Computed values

r2SCAN run on Be2InSbN4 [Pmn21] finished: ρ = 5.83 g/cc, E_compound − E_competing phases = 189 meV/atom, E_coh per atom = 4.35 eV/atom
r²SCAN, with independent particles run on TaNb₂Ga [Cmmm] finished: Im(ñ) of the film at 193 nm = 2.92, film RI at 193 nm = 1.37, thickness for OD 3 at 193 nm = 37 nm
derived from AMSET without the carriers' screening of phonons (r²SCAN's bands fitted to HSE06's, with spin-orbit coupling), and from the phonons' Boltzmann equation (r²SCAN) run on LaCoN3 [C2/m] finished: peak n-type ZT at 900 K with the lattice thermal conductivity scaled from 300 K = 0.922
r2SCAN run on Zn₂GaO₂N [Cmc2₁] finished: ρ = 5.83 g/cc, E_compound − E_competing phases = 18 meV/atom, E_coh per atom = 4.01 eV/atom